DFT results

[TASK] tetragonal Pt5AgSi in P4/mmm, tetragonal (remark: not checked against measurements): spin-summed Fermi surface area = 36.2 Å⁻², Fermi velocity averaged over the Fermi surface = 6.62 ×10⁵ m/s, N(E_F) = 0.665 states/(eV atom)
[rev-vdW-DF2 on r²SCAN+rVV10 geometries] a-Zn2SiO4, reaction Si-O + H2O → Si-OH + H-O of one molecule with one Si-O bond, at one 1.62 Å bond chosen for a low-energy saddle point, where the Si under attack has 4 O neighbours and the leaving O has 1 Si and 2 Zn, its other bonds lying at 95° and 142° to this one (remark: not checked against measurements; a learned potential made the glass; other bonds change too; the search is unsure in glasses with a metal; includes a lasting rearrangement of the glass): pre-reaction complex (PRC) formation energy from the free gas molecule and the empty glass host = -0.48 eV